Computed values

In experiments on Cu (Fm-3m), the bulk modulus is 137.8 GPa.
Q: What does DFT (PBEsol) give for fcc copper?
A: The B0 is 166 GPa.